Computed values

Compound	Space group	Method	Result
potassium sodium indium bromide K₃NaIn₂Br₆	C2/m	r²SCAN+rVV10	3p orbital population per K atom (occupied states) 6.0; occupied K 3p band center relative to the valence band maximum -12.98 eV; 5s orbital population per In atom (occupied states) 1.9; occupied In 5s band center relative to the valence band maximum -2.23 eV; 5p orbital population per In atom (occupied states) 0.9; 4p orbital population per Br atom (occupied states) 5.6
CeMgPa2O8	I-4m2	r²SCAN	5d orbital population per Ce atom (occupied states) 1.3; occupied Ce 5d band center relative to the valence band maximum -2.90 eV; 4f orbital population per Ce atom (occupied states) 0.9; occupied Ce 4f band center relative to the valence band maximum -1.22 eV; 6d orbital population per Pa atom (occupied states) 1.5; occupied Pa 6d band center relative to the valence band maximum -3.25 eV
Ho-In compound HoIn₃	Pm3̄m	r²SCAN	5d orbital population per Ho atom (occupied states) 2.4; centroid of the occupied Ho 5d PDOS (EF = 0) -2.28 eV; 5s orbital population per In atom (occupied states) 1.1; centroid of the occupied In 5s PDOS (EF = 0) -5.57 eV; 5p orbital population per In atom (occupied states) 2.0; centroid of the occupied In 5p PDOS (EF = 0) -3.22 eV
Sr-Pt-Cu-Al compound SrPt₂CuAl	I4̄m2	r²SCAN	5d orbital population per Pt atom (occupied states) 9.3; centroid of the occupied Pt 5d PDOS (EF = 0) -3.40 eV; 3d orbital population per Cu atom (occupied states) 9.8; centroid of the occupied Cu 3d PDOS (EF = 0) -2.55 eV; 3p orbital population per Al atom (occupied states) 2.2; centroid of the occupied Al 3p PDOS (EF = 0) -3.77 eV
F₂HMgRb	P4/mmm	r²SCAN	4p orbital population per Rb atom (occupied states) 6.0; occupied Rb 4p band center relative to the valence band maximum -8.78 eV; 1s orbital population per H atom (occupied states) 1.7; occupied H 1s band center relative to the valence band maximum -0.42 eV; 2p orbital population per F atom (occupied states) 5.8; occupied F 2p band center relative to the valence band maximum -3.61 eV
copper indium ruthenium oxide Cu₂InRuO₆	C2/c	r²SCAN+U	4d orbital population per Ru atom (occupied states) 5.5; occupied Ru 4d band center relative to the valence band maximum -4.54 eV; 2p orbital population per O atom (occupied states) 4.9; occupied O 2p band center relative to the valence band maximum -3.66 eV
lutetium nickel carbide Lu₄Ni₁₃C₄	Cmmm	r²SCAN	5d orbital population per Lu atom (occupied states) 2.2; centroid of the occupied Lu 5d PDOS (EF = 0) -3.02 eV; 4f orbital population per Lu atom (occupied states) 14; centroid of the occupied Lu 4f PDOS (EF = 0) -4.70 eV; 3d orbital population per Ni atom (occupied states) 8.8; centroid of the occupied Ni 3d PDOS (EF = 0) -2.20 eV
GdSSeTl	R3m	r²SCAN+rVV10	6s orbital population per Tl atom (occupied states) 1.9; occupied Tl 6s band center relative to the valence band maximum -4.68 eV; 6p orbital population per Tl atom (occupied states) 0.9; 5d orbital population per Gd atom (occupied states) 1.8; 4f orbital population per Gd atom (occupied states) 7.1; occupied Gd 4f band center relative to the valence band maximum -5.00 eV
As₄Be₂SiSn	I4̄	r²SCAN	4p orbital population per As atom (occupied states) 3.6; occupied As 4p band center relative to the valence band maximum -3.17 eV
strontium lanthanum palladium antimonide SrLaPd₂Sb₂	P6₃/mmc	r²SCAN+rVV10	5s orbital population per Sb atom (occupied states) 1.6; centroid of the occupied Sb 5s PDOS (EF = 0) -9.35 eV; 5p orbital population per Sb atom (occupied states) 3.9; centroid of the occupied Sb 5p PDOS (EF = 0) -2.37 eV
C₄H₁₄CdCl₂N₂O₅S	P2₁	r²SCAN+rVV10	2p orbital population per N atom (occupied states) 3.7; occupied N 2p band center relative to the valence band maximum -6.76 eV; 1s orbital population per H atom (occupied states) 0.6; occupied H 1s band center relative to the valence band maximum -5.51 eV; 4d orbital population per Cd atom (occupied states) 10; occupied Cd 4d band center relative to the valence band maximum -6.06 eV
Y-Ag-Al compound YAgAl₃	I4mm	r²SCAN	4d orbital population per Y atom (occupied states) 2.2; centroid of the occupied Y 4d PDOS (EF = 0) -2.15 eV; 4d orbital population per Ag atom (occupied states) 9.7; centroid of the occupied Ag 4d PDOS (EF = 0) -6.07 eV; 3p orbital population per Al atom (occupied states) 2.3; centroid of the occupied Al 3p PDOS (EF = 0) -3.32 eV
Mg2Sc3TiS8	R-3m	r²SCAN	3d orbital population per Sc atom (occupied states) 1.6; 3d orbital population per Ti atom (occupied states) 2.6; occupied Ti 3d band center relative to the valence band maximum -2.62 eV; 3p orbital population per S atom (occupied states) 5.0; occupied S 3p band center relative to the valence band maximum -3.47 eV
Ca-Cu-Al compound CaCuAl₃	I4mm	r²SCAN	3d orbital population per Cu atom (occupied states) 9.7; centroid of the occupied Cu 3d PDOS (EF = 0) -3.56 eV; 3p orbital population per Al atom (occupied states) 2.5; centroid of the occupied Al 3p PDOS (EF = 0) -2.90 eV
Ca2AsAt	R-3m	r²SCAN+rVV10	4s orbital population per As atom (occupied states) 1.8; occupied As 4s band center relative to the valence band maximum -8.98 eV; 4p orbital population per As atom (occupied states) 5.0; occupied As 4p band center relative to the valence band maximum -0.79 eV; 6p orbital population per At atom (occupied states) 5.7; occupied At 6p band center relative to the valence band maximum -3.24 eV
Ta-Nb-Mn compound TaNbMn	I4mm	r²SCAN	5d orbital population per Ta atom (occupied states) 3.9; centroid of the occupied Ta 5d PDOS (EF = 0) -2.45 eV; 4d orbital population per Nb atom (occupied states) 4.3; centroid of the occupied Nb 4d PDOS (EF = 0) -2.42 eV; 3d orbital population per Mn atom (occupied states) 5.9; centroid of the occupied Mn 3d PDOS (EF = 0) -1.87 eV
La-Rh-Pd-Sn compound La₂Rh₃PdSn₄	P4̄m2	r²SCAN	4d orbital population per Pd atom (occupied states) 9.3; centroid of the occupied Pd 4d PDOS (EF = 0) -3.37 eV; 5s orbital population per Sn atom (occupied states) 1.3; centroid of the occupied Sn 5s PDOS (EF = 0) -7.82 eV; 5p orbital population per Sn atom (occupied states) 2.6; centroid of the occupied Sn 5p PDOS (EF = 0) -2.95 eV
Ti-Ta-Sn compound TiTa₂Sn	P4/mmm	r²SCAN	5p orbital population per Sn atom (occupied states) 3.1; centroid of the occupied Sn 5p PDOS (EF = 0) -3.62 eV
Ba2AgZn5	Cmcm	r²SCAN	5p orbital population per Ba atom (occupied states) 6.0; centroid of the occupied Ba 5p PDOS (EF = 0) -13.82 eV; 4d orbital population per Ag atom (occupied states) 9.9; centroid of the occupied Ag 4d PDOS (EF = 0) -5.00 eV; 3d orbital population per Zn atom (occupied states) 10; centroid of the occupied Zn 3d PDOS (EF = 0) -7.35 eV
La2MnCrO6	P21/c	r²SCAN+U	5d orbital population per La atom (occupied states) 1.1; occupied La 5d band center relative to the valence band maximum -4.07 eV; 4f orbital population per La atom (occupied states) 0.2; occupied La 4f band center relative to the valence band maximum -3.09 eV; 3d orbital population per Mn atom (occupied states) 4.9; occupied Mn 3d band center relative to the valence band maximum -4.28 eV
calcium lutetium gold telluride CaLuAuTe₃	P2₁/m	r²SCAN+rVV10	5d orbital population per Lu atom (occupied states) 2.1; 4f orbital population per Lu atom (occupied states) 14; occupied Lu 4f band center relative to the valence band maximum -5.52 eV; 5d orbital population per Au atom (occupied states) 9.8; occupied Au 5d band center relative to the valence band maximum -4.50 eV; 5s orbital population per Te atom (occupied states) 1.8
Y-Pd-Sn compound YPd₂Sn₂	P4/nmm	r²SCAN	4d orbital population per Y atom (occupied states) 1.9; centroid of the occupied Y 4d PDOS (EF = 0) -2.08 eV; 4d orbital population per Pd atom (occupied states) 9.3; centroid of the occupied Pd 4d PDOS (EF = 0) -3.51 eV; 5s orbital population per Sn atom (occupied states) 1.3; centroid of the occupied Sn 5s PDOS (EF = 0) -7.95 eV
FrK5Cl6	C2/m	r²SCAN+rVV10	3p orbital population per K atom (occupied states) 6.0; occupied K 3p band center relative to the valence band maximum -11.02 eV; 3p orbital population per Cl atom (occupied states) 5.8; occupied Cl 3p band center relative to the valence band maximum -0.49 eV
As₂AuF₁₂	P1̄	r²SCAN+rVV10	5d orbital population per Au atom (occupied states) 9.2; occupied Au 5d band center relative to the valence band maximum -1.77 eV; 4s orbital population per As atom (occupied states) 0.6; occupied As 4s band center relative to the valence band maximum -9.98 eV; 4p orbital population per As atom (occupied states) 0.9; occupied As 4p band center relative to the valence band maximum -6.12 eV
Rb2AgBrF3	Amm2	r²SCAN	4p orbital population per Rb atom (occupied states) 6.0; occupied Rb 4p band center relative to the valence band maximum -9.18 eV; 4d orbital population per Ag atom (occupied states) 9.4; occupied Ag 4d band center relative to the valence band maximum -3.48 eV; 4p orbital population per Br atom (occupied states) 5.5; occupied Br 4p band center relative to the valence band maximum -1.33 eV
lanthanum copper gallium germanide LaCuGaGe₂	I4̄m2	r²SCAN	4s orbital population per Ga atom (occupied states) 1.0; centroid of the occupied Ga 4s PDOS (EF = 0) -7.49 eV; 4p orbital population per Ga atom (occupied states) 2.1; centroid of the occupied Ga 4p PDOS (EF = 0) -4.69 eV; 4s orbital population per Ge atom (occupied states) 1.3; centroid of the occupied Ge 4s PDOS (EF = 0) -8.81 eV
Mg₄N₁₂P₆Te	I4̄3m	r²SCAN	5p orbital population per Te atom (occupied states) 5.4; occupied Te 5p band center relative to the valence band maximum -0.34 eV
La-Ni-Cu compound LaNi₃Cu	Imma	r²SCAN	5d orbital population per La atom (occupied states) 2.3; centroid of the occupied La 5d PDOS (EF = 0) -2.48 eV; 4f orbital population per La atom (occupied states) 0.2; centroid of the occupied La 4f PDOS (EF = 0) -1.65 eV; 3d orbital population per Ni atom (occupied states) 8.9; centroid of the occupied Ni 3d PDOS (EF = 0) -1.71 eV
Br₄Mn₃O₄Sb₂	Cmce	r²SCAN+U+rVV10	3d orbital population per Mn atom (occupied states) 5.2; occupied Mn 3d band center relative to the valence band maximum -3.29 eV; 5s orbital population per Sb atom (occupied states) 1.6; occupied Sb 5s band center relative to the valence band maximum -7.03 eV; 5p orbital population per Sb atom (occupied states) 1.5; occupied Sb 5p band center relative to the valence band maximum -4.31 eV
thallium cobalt scandium fluoride TlCoScF₆	C2/m	r²SCAN+U	6s orbital population per Tl atom (occupied states) 1.9; occupied Tl 6s band center relative to the valence band maximum -3.69 eV; 6p orbital population per Tl atom (occupied states) 0.3; occupied Tl 6p band center relative to the valence band maximum -4.07 eV; 3d orbital population per Co atom (occupied states) 7.1; occupied Co 3d band center relative to the valence band maximum -2.12 eV
gallium vanadium oxide Ga₂V₂O₇	C2/c	r²SCAN+U	2p orbital population per O atom (occupied states) 4.9; occupied O 2p band center relative to the valence band maximum -4.58 eV
Pr5Rh4Sn10	P4/mbm	r²SCAN	5d orbital population per Pr atom (occupied states) 2.2; centroid of the occupied Pr 5d PDOS (EF = 0) -2.14 eV; 4d orbital population per Rh atom (occupied states) 8.5; centroid of the occupied Rh 4d PDOS (EF = 0) -2.44 eV; 5s orbital population per Sn atom (occupied states) 1.4; centroid of the occupied Sn 5s PDOS (EF = 0) -7.49 eV